the gas-phase ion-pair formation e⁻ + Si(NMe2)3(OEt) → Si(NMe2)3⁺ + OEt⁻ + e⁻ by r2SCAN-D4//ωB97X-D3(BJ) (remark: not checked against measurements) => thermodynamic threshold (T = 0 K) 8.30 eV
dipolar dissociation (DD) channel e⁻ + SnOI → O⁻ + [SnI]⁺ + e⁻ (gas phase) by r2SCAN-D4//ωB97X-D3(BJ) (remark: not checked against measurements) => thermodynamic threshold (T = 0 K) 9.13 eV
the gas-phase ion-pair formation e⁻ + MoCl4Br → MoCl4⁺ + Br⁻ + e⁻ by B2GP-PLYP-D3(BJ)//ωB97X-D3(BJ) (remark: not checked against measurements) => thermodynamic threshold (T = 0 K) 6.88 eV
gas-phase ion-pair formation e⁻ + SiMe2(SH) → SiMe2⁺ + SH⁻ + e⁻ by r2SCAN-D4//ωB97X-D3(BJ) (remark: not checked against measurements) => thermodynamic threshold (T = 0 K) 8.41 eV
gas-phase electron-impact dissociative ionization OsO2 + e⁻ → O⁺ + OsO + 2e⁻ by ωB97M-V//ωB97X-D3(BJ) (remark: not checked against measurements; a ground state's spin is unsure; spin-contaminated; lacks the spin-orbit correction) => thermodynamic threshold (T = 0 K) 20.13 eV
the gas-phase dissociative ionization e⁻ + Zr(NMe2)(OH) → Zr(NMe2)⁺ (rearranged) + OH + 2 e⁻ by PBE0-D3(BJ)//ωB97X-D3(BJ) (remark: not checked against measurements; a ground state's spin is unsure) => thermodynamic threshold (T = 0 K) 10.94 eV
the gas-phase ion-pair formation e⁻ + Cu(hfac)(vtms) → Cu(hfac)⁻ + SiMe3(vinyl)⁺ + e⁻, hfac: hexafluoroacetylacetonato, vtms: vinyltrimethylsilane by PBE0-D3(BJ)//ωB97X-D3(BJ) (remark: not checked against measurements) => thermodynamic threshold (T = 0 K) 9.24 eV
gas-phase dissociative electron attachment e⁻ + InMe2(NiPr2) → InMe(NiPr2) + CH3⁻ by PBE0-D3(BJ)//ωB97X-D3(BJ) (remark: not checked against measurements) => thermodynamic threshold (T = 0 K) 2.69 eV